According to r2SCAN+rVV10, orthorhombic Pca2₁ ZrO2 ((001) film at +2% biaxial strain, uniform polarization reversal through the tetragonal structure) (remark: not checked against measurements) has a polarization reversal barrier of 40.3 meV per formula unit and a ferroelectric polarization Ps along c, half of the total reversal 2P_s of 45.5 μC cm⁻².
At the LDA level, polar o-phase HfO2 (Pca2_1) doped with Al on 6.25% of cation sites, with 1.56% of the O sites vacant for charge compensation and a further 1.56% vacant uncompensated (stress-free, one quasi-random Hf30Al2O62 cell, uniform polarization reversal with the polar and spacer layers swapping roles) (remark: not checked against measurements) shows a polarization reversal barrier of 73.8 meV per formula unit, a total energy change on polarization reversal with the dopant configuration frozen of 46.5 meV per formula unit and a ferroelectric polarization Ps along c, half of the total reversal 2P_s of 49.7 μC cm⁻².